## Ti diffusion along the Σ11 (332)[1-10] symmetric tilt grain boundary in fcc Al
r2SCAN results
remark: this method missed its lab check; may depend on the cell's width
Ti interstitial(cy) migration barrier along [1-10]: 1.18 eV